Calculated properties

monoclinic HfO2 (space group P21/c), Zr on Hf's site next to interstitial F by hybrid DFT (HSE06) (remark: Zr_Hf–F_i(+1) can rearrange into a lower defect; Zr_Hf–F_i can rearrange into a lower defect; F_i(+1) can rearrange into a lower defect; F_i can rearrange into a lower defect) => binding energy (positive if they attract) (Fermi level at the host's own trapped hole's level) 0.03 eV